Calculated properties

Compound	Space group	Method	Formation energy [eV/atom]
lithium aluminum selenide	I-42d, No. 122	r2SCAN+rVV10	-1.2